According to rev-vdW-DF2, solid In2(C2H6NO)2(Me)4 (C2H6NO has SMILES CN(C)[O-]) (molecular crystal, space group P21/c, Z = 2 in the primitive cell, hypothetical structure based on the Ga analogue) (remark: the real compound may be bridged, and far less volatile) has a density of 1.867 g/cm³, a lattice constant along the unique axis of 8.718 Å and a lowest optical phonon wavenumber at Γ of 28 cm-1. According to RPBE//rev-vdW-DF2, the step AlF* + H* ⟶ HF* + Al* on the mixed Al/Ir-terminated IrAl(110) slab (remark: no saddle was found on the path; the top lies below the separated reactants or products) has an energy of the proposed path's top above the separately adsorbed reactants of 2.50 eV. At the PBEsol + Landauer transport level, Sc at the symmetric Σ11 (113)[1$\bar{1}$0] tilt GB in face-centered cubic Ir (substitutional at Ir site, 1.17 solute atoms/nm²) (remark: the same calculation in r2SCAN missed its lab check on pure metals' clean boundaries; may not be converged) shows a specific resistance added to the clean boundary's of 0.093 fΩ m², a specific resistance of 0.371 fΩ m², a mean electron reflection probability of 43.2 % and a Landauer conductance per area of 1.165 ×10¹⁵ S/m². According to r2SCAN ΔSCF on r2SCAN+rVV10 geometries, an F atom (bonded to 3 Mo of the surface; one of 2 alike) of reacted XeF2 (split into Xe (on Mo) and 2 × F (on Mo)) on bare Mo(110) (coverage 0.89 per nm²) (remark: its lab check passed, but had no case like this; other products may be lower) has a core-level F 1s binding energy (from the Fermi level, calibrated to one measured line) of 684.69 eV.